DFT results

We ran r2SCAN+rVV10 on the etch step (*O)2SiF2 + CF3(g) → (*O)SiF2• + *OCF3 (CF3• breaking the Si-O back bond, from the O side; once the site has reacted with 1 HF) on amorphous SiO2 (4.1 F nm⁻²) (starting geometry around one Si atom: Si-F bonds of 1.56 and 1.57 Å, Si-O bonds of 1.60 and 1.60 Å, in a cell of 1.45 nm²) (remark: one patch of a glass that a learned potential made; one site of one small amorphous model; the surface is metastable, as it has a lower form) and found that its bond distance of the new O–C bond in the final state is 1.33 Å. When an O atom (in C4H10GaO3; bonded to 2 O; accepting an H bond from O) of the adsorbed product of the step O-GaEt2* + O3 → O-GaEt(CH2CH2-OOOH)* (earlier: GaEt3 binds at O-H and loses Et as C2H6) on hydroxylated β-Ga2O3(010), with 5.8 terminal OH and 5.8 bridging OH per nm² (coverage 0.73 per nm²) is calculated with r2SCAN ΔSCF on r2SCAN+rVV10 geometries (remark: not checked against measurements; the product may have lower forms), the initial-state part of the O 1s shift (relative to O bonded to 2 O in gaseous O3) is -4.64 eV. When a substitutional Li impurity at the As site in monoclinic As2Se3 (4e site, 3-fold Se coordination, ⟨d⟩ = 2.42 Å) is calculated with r2SCAN+rVV10 with HSE06 band edges, the 0–0 transition energy for electron capture starting from charge state -1 is 1.03 eV, the structural relaxation energy after a defect of charge -1 captures an electron is 0.33 eV, the mean phonon energy ħω for electron capture at q = -1 is 21 meV, the HR factor S, lower limit (e⁻ capture, charge state -1) is 16.1, the classical activation energy for non-radiative electron capture by a centre of charge -1 is 0.36 eV and the 300 K emission peak width (FWHM) for capture of a CBM electron by the -1 charge state is 0.32 eV. When the removal of one surface atom as H2O(g) on initially bare Cu2O(111), after adsorbing 14.5 HCl per nm² (1.24 nm² cell) is calculated with RPBE//r2SCAN+rVV10 (remark: not checked against measurements; a rebuilt layer, which a real surface needn't reach; an upper bound), the lowest removal energy found among the sites, with any ligands supplied by the surface is 0.59 eV. We ran DFT (r2SCAN) on KTaO3 (Pm-3m) (cubic perovskite structure, in tension along [100], other stresses relaxed) (remark: past the first instability in r2SCAN) and found that its minimum phonon frequency over q-points commensurate with a small supercell at a tensile strain of 1% (excluding acoustic modes at Γ, imaginary given as negative) is -3.83 THz, its minimum phonon frequency over q-points commensurate with a small supercell at a tensile strain of 2.5% (excluding acoustic modes at Γ, imaginary given as negative) is -6.47 THz, its minimum phonon frequency over q-points commensurate with a small supercell at a tensile strain of 5% (excluding acoustic modes at Γ, imaginary given as negative) is -9.34 THz, its minimum phonon frequency over q-points commensurate with a small supercell at a tensile strain of 10% (excluding acoustic modes at Γ, imaginary given as negative) is -12.60 THz and its minimum phonon frequency over q-points commensurate with a small supercell at a tensile strain of 17.5% (excluding acoustic modes at Γ, imaginary given as negative) is -14.63 THz. When a pseudomorphic Ag overlayer on clean cubic TaN(100) is calculated with RPBE (remark: the same calculation in r2SCAN+rVV10 missed its lab check on wetting; depends on the slab's thickness, as the crystal is unstable; includes a change of the substrate itself; a soft, vacancy-free slab, unlike the real crystal), the ΔE_f (ML 1) per atom vs. unstrained bulk metal, negative for wetting is 0.32 eV, the Δγ = (E_ML/sub − E_sub − N E_bulk)/A is 0.53 J/m^2 and the E_b per atom at 1 ML vs. free atoms (positive = bound) is 1.70 eV. We ran DFT (r2SCAN) on CdSe (P63mc) (wurtzite structure, in tension along [10-10], other stresses relaxed) and found that its minimum phonon frequency over q-points commensurate with a small supercell at a tensile strain of 17.5% (excluding acoustic modes at Γ, imaginary given as negative) is 0.82 THz. When the gas-phase dissociative ionization e⁻ + Co(MeCp)(C4H6) → Co(C4H6) + MeCp⁺ + 2 e⁻ (ligand: butadiene) is calculated with r2SCAN-D4//ωB97X-D3(BJ) (remark: not checked against measurements; the double hybrid and the other functionals disagree; a ground state's spin is unsure), the thermochemical threshold E_th(0 K) is 12.03 eV.